| formula | space group | case | theory | remark | result |
|---|---|---|---|---|---|
| Sc6Se5S | C2/m | neutral S interstitial, 36-atom cell, from the pure elements | vdW-DF2 | doubtful: it includes the strain energy of another functional's geometry | defect formation energy 2.57 eV |
| InNiSb | F-43m | (110) surface, 6.6 Å film | SevenNet-l3i5 (machine-learned potential) | - | surface energy 0.61 J/m² |
| magnesium cobalt oxide (MgCoO₃) | R3̄ | (101̄1) face, t_film = 8.1 Å | r2SCAN | - | surface energy 1.67 J/m² |
| Rh-Co-Ni-Al compound RhCo₆Ni₂Al₃ | Fmmm | - | PBEsol | doubtful: it relaxed to a cell whose proportions differ from the given one's by over 8% | density of states within about 0.4 eV of the Fermi level 1.195 states/eV per atom; spin polarisation near the Fermi level -45.89 %; largest spin moment on one atom 1.321 μB |
| Ni3Ge2 | P2/c | Ga substituting for Ge (6-fold site), 1 in 12 | r2SCAN+rVV10 | - | substitution energy -0.34 eV |
| Co-Au-Sn compound Co₂AuSn | Pmmm | substitutional In on the Au site (In_Au), biaxial ε_∥ = +1% on (100) ≡ {110}_tet, 25% In | r2SCAN | - | density of states within about 0.4 eV of the Fermi level 0.777 states/eV per atom; spin polarisation near the Fermi level -47.13 %; net spin moment of the cell 8.906 μB; largest spin moment on one atom 1.267 μB |
| stillwellite-type BaBPO₅ | - | substitutional N on the O site (N_O) (next to 1 B and 1 P), site fraction 1/15 | r2SCAN | - | net spin moment of the cell 1 μB; largest spin moment on one atom 0.531 μB |
| strontium cadmium germanide (SrCd₂Ge₂) | I4/mmm | - | HISS | - | density of states within about 0.2 eV of the Fermi level 0.307 states/eV per atom |
| Ti-Mn-Pd compound TiMnPd₁₄ | P4/mmm | neutral C in an interstitial position (Cᵢ), 32-atom supercell, referenced to the pure elements | MACE-MPA-0 (machine-learned potential) | - | defect formation energy 0.43 eV |
| K4Ta3BiO12 | Im-3m | Ti substituting for Ta, 1 in 6 | HSE06 | doubtful: it includes the strain energy of another functional's geometry | substitution energy 3.19 eV |
| Ta-Pt-Al compound TaPtAl | F4̄3m | - | r2SCAN | - | volume 18.3 Å³ per atom |
| beryllium zinc sulfide (BeZnS₂) | Pmn2₁ | (110) face, t_film = 9.7 Å | r2SCAN | - | surface energy 1.15 J/m² |
| hafnium tantalum carbide (HfTa₃C₄) | Cmmm | neutral vacancy on the C sublattice (V_C) (next to 1 Hf and 5 Ta), periodic cell with 32 atoms | r2SCAN-L | - | density of states within about 0.4 eV of the Fermi level 0.281 states/eV per atom |
| Cd₅S₂Se₃ | C2 | - | r2SCAN | - | energy of formation -0.79 eV per atom |
| Fr₄OCl₂ | I4/mmm | (100) face, t_film = 11.6 Å | HISS | doubtful: it includes the strain energy of another functional's geometry | surface energy 0.06 J/m² |
| Cu-Sn compound CuSn₂ | Pnma | (001) face, t_film = 17.6 Å | PBEsol | - | surface energy 0.49 J/m² |
| Mg-Y-Co-Cu compound MgYCo₃Cu | R3m | - | SevenNet-l3i5 (machine-learned potential) | - | volume 14.6 Å³ per atom |
| V-Cu-Ru compound VCu₃Ru₅ | Imm2 | - | r2SCAN+D3(BJ)-ATM | doubtful: it includes the strain energy of another functional's geometry | energy of mixing from VRu8 and VCu8 in the I4/mmm structure 25.01 meV/atom |
| VPt3S8 | P-3m1 | Ta substituting for Pt (site 1 of 2), 1 in 9 | r2SCAN+rVV10 | - | density of states within about 0.4 eV of the Fermi level 0.380 states/eV per atom; spin polarisation near the Fermi level 58.34 %; net spin moment of the cell 3.991 μB; largest spin moment on one atom 1.329 μB |
| Cd₃Zn₂Se₂Te₃ | Cm | substitutional Hg on the Cd site (Hg_Cd) (next to 4 Se), site fraction 1/9 | r2SCAN | - | lattice constant a 7.606 Å; lattice constant b 4.391 Å; lattice constant c 18.13 Å; mean distance from the doped site to its 4 nearest neighbours 2.689 Å; change in volume per atom 0.167 % |
| Mn-Ir-Pt-Sn compound Mn₄IrPt₃Sn₄ | P4̄3m | - | TM | - | volume 19.2 Å³ per atom |
| Ba-Sr-Mg compound Ba₃SrMg₈ | P3m1 | substitutional La on the Ba site (La_Ba) (next to 3 Ba, 12 Mg and 1 Sr), site fraction 1/9 | PBEsol | - | density of states within about 0.4 eV of the Fermi level 0.847 states/eV per atom |
| indium selenide (In₂Se) | Cmcm | - | PET-OMat-S (machine-learned potential) | - | energy of formation -0.31 eV per atom |
| hafnium vanadium tin sulfide (Hf₂VSnS₈) | P2/m | - | r2SCAN+D3(BJ) | - | lattice constant a 8.434 Å; lattice constant b 3.593 Å; lattice constant c 8.577 Å |
| Mo2Ir3Co3 | Pm | - | optPBE-vdW | - | density of states within about 0.4 eV of the Fermi level 0.877 states/eV per atom; spin polarisation near the Fermi level 3.50 %; largest spin moment on one atom 0.737 μB |
| scandium indium aluminum nitride (Sc₃In₂Al₂N₇) | R3̄m | substitutional Zn on the In site (Zn_In), 16.7% Zn substitution | PBEsol | doubtful | largest spin moment on one atom 0.043 μB |
| Ni2AgTe3 | P-3m1 | neutral Ag vacancy, 36-atom cell, from the pure elements | r2SCAN+rVV10 | - | defect formation energy 0.44 eV |
| cadmium mercury telluride (Cd₂HgTe₃) | C2 | neutral interstitial Cd (Cdᵢ), periodic cell with 24 atoms | HSE12s | - | calculated gap between filled and empty levels 0.188 eV |
| praseodymium copper germanide (PrCu₂Ge₂) | I4/mmm | (100) face, t_film = 4.1 Å | PBEsol | - | work function 4.09 eV |
| vanadium tantalum silicide (VTa₂Si₂) | P4/mbm | - | PBEsol+DMFT | - | largest lasting moment of a d shell in the paramagnet 0.389 μB; largest instantaneous moment of a d shell 1.867 μB; mass enhancement of the quasiparticles 1.226 |
| Zr₄BN₂ | Cmcm | substitutional C on the N site (C_N), site fraction 1/12 | MGGAC | - | density of states within about 0.4 eV of the Fermi level 0.397 states/eV per atom |
| TiMoSiC₃ | P3m1 | neutral Mo-on-Ti antisite defect (Mo_Ti) (site 1 of 2), periodic cell with 48 atoms | HSE06 | - | density of states within about 0.4 eV of the Fermi level 0.258 states/eV per atom |